Simulation summary

## electron-induced loss of a singly charged hydrogen cation from gas-phase Ru(O)H leaving neutral RuO and 2 free electrons
B2GP-PLYP-D3(BJ)//ωB97X-D3(BJ) results
remark: not checked against measurements
thermochemical onset at 0 K: 16.26 eV

## Hf$_{0.5}$Zr$_{0.5}$O$_{2}$/SiO$_{2}$ (IL)/Si(001), O atom (bonded to 2 Si at 1.64 Å with an angle of 164°; 2.4 Å into the amorphous SiO2 from the Si/SiO2 interface at the channel's upper face) in a stack
r2SCAN ΔSCF on HSE06 geometries results
remark: atoms' shifts narrowly missed their lab check; one small model of the interface
O 1s core-level shift relative to the mean binding energy inside the amorphous SiO$_{2}$ on the channel's top face: 0.09 eV

## bare monoclinic HfO2(-111), O atom (bonded to H and C, and to Hf of the surface; donating an H bond to O) of intact adsorbed acetylacetone (enol), coverage 0.76 per nm²
r2SCAN on r2SCAN+rVV10 geometries results
remark: at best metastable, as a reacted form is lower
initial-state Bader charge of O (no core hole): -1.23 e
net Bader charge of the core-ionized oxygen atom, core-hole charge included: -0.77 e
Bader electrons gained by the adsorbate upon core-hole creation (overestimates the charge transfer): 0.26

## diamond cubic silicon in Fd$\bar{3}$m, No. 227, vacancy-H pair ($\mathrm{V_{Si}}$–$\mathrm{H_{i}}$), charge -1, spin 1, about C3v symmetry, nucleus: Si with 4 Si at 2.36 to 2.37 Å, 2.37 Å from the atom with the most spin, mean of 6 alike
DD-PBE0 on HSE06 geometries results
remark: the ground state is unsure
site spin magnetisation (Voronoi-cell integration): 0.047 electrons

## nickel monosilicide in Pnma, No. 62, boron trapped by the silicon vacancy, B next to 6 Ni and 2 Si
r²SCAN results
remark: rough, from a coarse k-mesh
V$_{rel}$: -6.4 Å3

## reaction Pt(CH3)2(cod)* → Pt(CH3)2* + cod* on Si-terminated PtSi(011) (axes b < a < c), cod: 1,5-cyclooctadiene
optB88-vdW//rev-vdW-DF2 results
remark: the same calculation in rev-vdW-DF2 missed its lab check; it probably has a faster way to split; DFT didn't follow the whole path; the saddle is mainly another motion than the bond's breaking
activation energy from the adsorbed reactant: 1.02 eV
apparent activation energy relative to the gas-phase reactant: -1.10 eV

## near-interface Sn_Ga plus F in an a-Al$_{2}$O$_{3}$/a-InGaZnO$_{4}$ stack, 0.6 Å into the amorphous InGaZnO4 from interface 1
HSE results
remark: one site in one model; not checked against measurements
binding energy (positive if bound) relative to interstitial F 6.3 Å into the amorphous InGaZnO$_{4}$, Fermi level at mid-gap of amorphous InGaZnO$_{4}$: -1.03 eV

## a-In-Zn-O (cation ratio In:Zn = 2:1), In atom (neighbours O at 2.13, 2.13, 2.14, 2.17 and 2.22 Å; nearest metal In at 3.19 Å; 2.17 Å from the defect) at an O vacancy (charge +1; the missing O was bonded to 3 In; nearest metals In at 1.9 Å, In at 2.1 Å, In at 2.2 Å, Zn at 3.5 Å and Zn at 3.6 Å)
HSE06 on r2SCAN geometries results
remark: not checked against measurements; a learned potential made the glass; the structure isn't a minimum in HSE06; it may ionize in a larger cell; this method's Ga and In couplings were 30 to 70% too small in two measured radicals; the isotropic part lacks core polarization; this form is never the stable one in HSE06
Fermi contact term for ¹¹⁵In: 318 MHz
smallest-magnitude eigenvalue of the In-115 hyperfine matrix: 304 MHz
¹¹⁵In hyperfine coupling tensor principal component (intermediate in magnitude): 307 MHz
largest-magnitude eigenvalue of the In-115 hyperfine matrix: 343 MHz

## transition state of nitrogen in-diffusion at the (111) surface of molybdenum, 1.9 N atoms/nm², between its most stable site up to 2.15 Å deep and that 2.15 to 4.3 Å deep
rev-vdW-DF2 results
vertical position of N above the clean surface's outermost atoms: -3.74 Å
shortest N–Mo distance: 1.93 Å
N Bader charge: -1.35 e

## the gas-phase dissociative electron attachment e⁻ + ZnCpCl → ZnCp⁻ + Cl
ωB97M-V//ωB97X-D3(BJ) results
remark: not checked against measurements
thermochemical onset at 0 K: 2.58 eV

## Al(C2H5)2Cp adsorbed on Al/Co-terminated CoAl(110)
detailed balance with unit sticking on optB88-vdW//rev-vdW-DF2 results
remark: the same calculation in rev-vdW-DF2 missed its lab check on binding energies
log10 of the thermal desorption rate constant k$_{des}$ in s⁻¹ at 200 °C: -8.9
log10 of the thermal desorption rate constant k$_{des}$ in s⁻¹ at 300 °C: -3.7
log10 of the thermal desorption rate constant k$_{des}$ in s⁻¹ at 400 °C: -0.1

## overlayer of NH on Al-terminated NiAl(100), 1.0 nm² cell
optB88-vdW//rev-vdW-DF2 results
remark: not checked against measurements
E$_{f}$ per adsorbate at 1.0 nm⁻² (average, referenced to NH$_{3}$(g) and H$_{2}$(g)): -1.09 eV

## SiH3(NMe2) adsorbed on bare Cu2O(111), coverage 0.81 per nm², reacted: split into SiC2H8N (on Cu and O) and H (on Cu), 1 Si-H bond opened
RPBE-D3//r2SCAN+rVV10 results
remark: not checked against measurements; other products may be lower
adsorption energy with surface reaction, referenced to the gas-phase molecule (exothermic negative): -2.87 eV

## SiCH3 adsorbed on Al-terminated theta-CuAl2(001)
rev-vdW-DF2 results
remark: this method missed its lab check
formation energy referenced to gas-phase CH$_{4}$, SiH$_{4}$ and H$_{2}$: -0.09 eV

## a-In-Zn-O (cation ratio In:Zn = 1:1), Zn atom (bonded to 4 O; 2.58 Å from the defect) at an O vacancy holding two H (charge +2; as one H on metal and a hydroxyl; the missing O was bonded to 4 In; nearest metals In at 2.0 Å, In at 2.1 Å, In at 2.4 Å, In at 2.6 Å and In at 3.5 Å)
r²SCAN results
remark: such values missed their lab check; a learned potential made the glass
⁶⁷Zn NMR quadrupolar coupling parameter C_Q: -21.6 MHz
EFG tensor asymmetry: 0.78

## α-quartz SiO2 in P3221, interstitial Na, net spin 1 μB at charge 0 and 0 μB at charge -1, in a metastable form at charge 0
r²SCAN results
remark: one charge is never the lowest (negative U); such values missed their lab check
reorganization energy in charge state 0, from the optimized geometry of charge state -1: 2.56 eV
reorganization energy in charge state -1, from the optimized geometry of charge state 0: 2.23 eV

## the Σ43 (335)[1-10] symmetric tilt grain boundary in diamond-cubic Ge
HSE results
remark: not checked against measurements; may depend on the cell's size
separation work: 1.97 J/m2

## 3C polytype of SiC (F-43m) in which phosphorus substitutes for 0.926% of the silicon atoms (4.5×10²⁰ dopants per cm³), periodic array of neutral dopants, at the undoped r2SCAN lattice, no spin-orbit coupling
LAK on r2SCAN geometries results
remark: not checked against measurements
E$_{F}$ − E$_{C}$ (rigid-band approximation, undoped host at the same electron concentration): 0.295 eV
electronic density of states at E$_{F}$ from the undoped band structure, rigidly filled with the same number of conduction electrons: 2.4e+21 per eV per cm³

## gas-phase ion-pair formation e⁻ + AlMe2(hfac) → AlMe(hfac)⁺ + CH3⁻ + e⁻, hfac: hexafluoroacetylacetonato
PBE0-D3(BJ)//ωB97X-D3(BJ) results
remark: not checked against measurements
thermochemical onset at 0 K: 9.57 eV

## the Si vacancy on Ni/Si-terminated fluorite NiSi2(331), ideal cut, lowest-energy termination
r2SCAN + transition-state theory with r2SCAN vibrations results
remark: this method missed its lab check on pure metals' adatoms; which defect holds an off-stoichiometry is unsure; this ideal face wouldn't be stable in equilibrium
log10 of the surface mass-transport diffusivity δD (cm³/s) at 100 °C along [$\bar{1}$10], stoichiometric crystal: -38.9
log10 of the surface mass-transport diffusivity δD (cm³/s) at 300 °C along [$\bar{1}$10], stoichiometric crystal: -28.3
log10 of the surface mass-transport diffusivity δD (cm³/s) at 400 °C along [$\bar{1}$10], stoichiometric crystal: -25.3

## BF$_{3}$(ads) → BF$_{2}$(ads) + F(ads) on the Rh(111) surface
rev-vdW-DF2 results
transition-state B–F bond length for the bond being broken: 2.12 Å
rigid-slab imaginary frequency at the first-order saddle point, given as a positive number: 204 cm^-1
total net Bader charge of the adsorbed species in the TS geometry: -0.49 e
zero-point vibrational energy correction to the forward reaction barrier: -0.07 eV

## Ti on Mo's site beside O on S's site in free-standing monolayer 2H-MoS2
HSE results
remark: such sites, shapes and spins missed their lab check
d$_{NN}$(O–Ti), q = -1: 1.95 Å
Bader charge of the O atom in charge state -1: -1.13 e
total spin moment, charge state -2: 0.0 μ_B
d$_{NN}$(Ti–O), q = -2: 2.00 Å
Bader charge of the Ti atom in charge state -2: 1.78 e
d$_{NN}$(O–Ti), q = -2: 2.00 Å

## gas-phase dissociative electron attachment e⁻ + Ru(allyl)I → Ru(allyl)⁻ + I
B2GP-PLYP-D3(BJ)//ωB97X-D3(BJ) results
remark: not checked against measurements; a ground state's spin is unsure; lacks the spin-orbit correction
thermochemical onset at 0 K: 2.95 eV

## amorphous In-Ga-Zn oxide (In:Ga:Zn = 3:1:1), In atom (bonded to 5 O and 1 H; to 6 O without the defect; 2.29 Å from the defect) at an O vacancy holding one H (charge +1; as H on metal; the missing O was bonded to 3 In and 1 Ga; nearest metals Ga at 2.0 Å, In at 2.3 Å, In at 2.4 Å, In at 2.5 Å and In at 2.9 Å)
r²SCAN results
remark: such values missed their lab check, which had only other elements; a learned potential made the glass
C_Q(¹¹⁵In): -233 MHz
EFG tensor asymmetry: 0.33

## missing O atom with S added, near the boundary of amorphous HfO$_{2}$ on amorphous In$_{3}$GaZn$_{2}$O$_{8}$, 0.5 Å into the amorphous In3GaZn2O8 from interface 1
HISS results
remark: one site in one model; one charge is only metastable; the glass itself may hold the carrier; includes a wider rearrangement of the stack; the same calculation in HSE06 missed its lab check
Fermi level above the amorphous In$_{3}$GaZn$_{2}$O$_{8}$ VBM at which charge states +4 and +3 have equal formation energy: 3.55 eV

## Y-substituted m-phase Hf$_{0.5}$Zr$_{0.5}$O$_{2}$ (P21/c) with an Y cation fraction of 6.25% and a compensating O-vacancy fraction of 1.56%, clamped to the polar phase's (001) plane at -3% biaxial strain, in its own lowest orientation, one quasi-random Hf15Zr15Y2O63 cell
HSE06 on r2SCAN+rVV10 geometries results
remark: not checked against measurements
relative energy with respect to the ferroelectric Pca2_1 film: -35.7 meV per formula unit

## wurtzite AlN with Zn on 8.33% of the cation sites and Zr on 8.33% of the cation sites, (0001) film at -2% biaxial strain, one quasi-random Al40Zn4Zr4N48 cell, single domain
r²SCAN results
remark: not checked against measurements
piezoelectric coefficient e$_{33}$: 1.34 C m⁻²
piezoelectric coefficient e$_{31}$: -0.77 C m⁻²
piezoelectric coefficient e$_{15}$: -0.47 C m⁻²
thin-film piezoelectric stress constant e31,f (clamped): -1.19 C m⁻²

## an isolated pair of neutral Ti and Sn atoms, lowest electronic state found, head-on collision, by centre-of-mass energy
scalar-relativistic Hartree-Fock results
remark: not checked against measurements
minimum interatomic separation R$_{min}$ in a collision at 1000 eV: 0.608 Å
minimum interatomic separation R$_{min}$ in a collision at 3000 eV: 0.4208 Å

## an extra Ge atom in amorphous Al2O3, mean over cells' lowest sites
PBEsol on r2SCAN geometries results
remark: not checked against measurements; a learned potential made the glass; this method may prefer other sites
(+2/+4) transition level above the valence band: 0.60 eV
(0/+2) transition level above the valence band: 2.66 eV

## reaction H2* → 2 H* on Si-terminated HfSi(210) (axes b < c < a)
RPBE//rev-vdW-DF2 results
activation energy from the adsorbed reactant: 0.65 eV
apparent activation energy relative to the gas-phase reactant: 0.47 eV

## Al/Sc-terminated Al$_{3}$Sc(111) with adsorbed CH$_{3}$CCH
rev-vdW-DF2 results
shortest C-Al distance (adsorbate C, surface Al): 2.02 Å
shortest C-Sc distance (adsorbate C, surface Sc): 2.40 Å
intra-adsorbate C–H bond length: 1.10 Å
d$_{max}$(C-C) within the adsorbate: 1.51 Å

## the gas-phase reaction SnMe4 + H2O → SnMe3(OH) + CH4
CCSD(T)//PBE0-D3(BJ) results
remark: not checked against measurements; the barrier from the reactants' complex may be much higher
single-step enthalpy barrier at 298 K from separated reactants: 148.3 kJ/mol